clean TiN(100), reaction Si2Cl6 → SiCl3* + SiCl3*, 1.16 nm² supercell, gas pressure 10 Pa
functional: transition-state theory on r2SCAN+rVV10
remark: this method missed its lab check on sticking probabilities; the adsorbed molecule has a nearly broken bond
E_a(from adsorbed state, 250 °C) in the Arrhenius rate law: 0.58 eV
log10 of the forward prefactor in s⁻¹ at 250 °C, with the adsorbed state as the initial state: 12.3

amorphous HfO2 with 6.7 F per nm², reaction Ru(tmm)(CO)3 → Ru(tmm)(CO)2* + CO (Ru(tmm)(CO)3 = tricarbonyl(trimethylenemethane)ruthenium), 1.19 nm² cell, gas at 10 Pa
functional: transition-state theory on ωB97M-V//r2SCAN+rVV10
remark: r2SCAN+rVV10 missed its lab check on sticking probabilities; one patch of a glass that a learned potential made; the slab has a lower form
E_a(from adsorbed state, 250 °C) in the Arrhenius rate law: 1.82 eV
log10 of the rate constant from the adsorbed state in s⁻¹ at 250 °C: -4.8
decadic logarithm of the reverse reaction rate constant, k in s⁻¹, at 250 °C: 10.3
log10 of the reaction probability per impingement at T = 250 °C: -13.0

clean ruthenium (0001) surface, reaction CCTBA → Co2(CO)5(C6H10)* + CO* (CCTBA = dicobalt hexacarbonyl tert-butylacetylene) at a full inhibitor layer of butanethiol (bound by BuSH → C4H9S* + ½ H2; 5.7 per nm²), 1.57 nm² supercell, gas pressure 10 Pa
functional: transition-state theory on optB88-vdW//r2SCAN+rVV10
remark: not checked against measurements; a surface atom is drawn up, over an unknown barrier; from a constrained structure, not a true saddle; the inhibitors move aside, over an unknown barrier; with estimated vibrations
E_a(from adsorbed state, 250 °C) in the Arrhenius rate law: 5.39 eV
log10 of the rate constant from the adsorbed state in s⁻¹ at 250 °C: -42.4
log10 of the reaction probability per impingement at T = 250 °C: -53.5

clean copper (111) surface, reaction Si(OH)(OtBu)3 → C12H27O4Si* + H* (by O-H scission; Si(OH)(OtBu)3 = tris(tert-butoxy)(hydroxy)silane) at a full inhibitor layer of butanethiol (bound by BuSH → C4H9S* + ½ H2; 6.1 per nm²), 1.48 nm² supercell, gas pressure 10 Pa
functional: transition-state theory on r2SCAN+rVV10
remark: not checked against measurements; a structure isn't fully relaxed; a surface atom is drawn up, over an unknown barrier; an inhibitor lifts off the surface, over an unknown barrier; from a constrained structure, not a true saddle; includes a rearrangement of the surface; with estimated vibrations
E_a(from adsorbed state, 250 °C) in the Arrhenius rate law: 4.72 eV
log10 of the forward prefactor in s⁻¹ at 250 °C, with the adsorbed state as the initial state: 14.1
log10 of the rate constant from the adsorbed state in s⁻¹ at 250 °C: -31.4
log10 of the reaction probability per impingement at T = 250 °C: -46.6

clean tungsten (110) surface, reaction HfCl4 → HfCl3* + Cl* at a full inhibitor layer of phenol (bound by phenol → C6H5O* + ½ H2; 2.7 per nm²), less one molecule per cell,, 1.48 nm² supercell, gas pressure 10 Pa
functional: transition-state theory on r2SCAN+rVV10
remark: not checked against measurements; with estimated vibrations
E_a(from adsorbed state, 250 °C) in the Arrhenius rate law: 0.84 eV
log10 of the forward prefactor in s⁻¹ at 250 °C, with the adsorbed state as the initial state: 13.1
log10 of the rate constant from the adsorbed state in s⁻¹ at 250 °C: 5.0
decadic logarithm of the reverse reaction rate constant, k in s⁻¹, at 250 °C: 9.3
log10 of forward reaction events per site per second at 250 °C, disregarding the reverse reaction: 4.1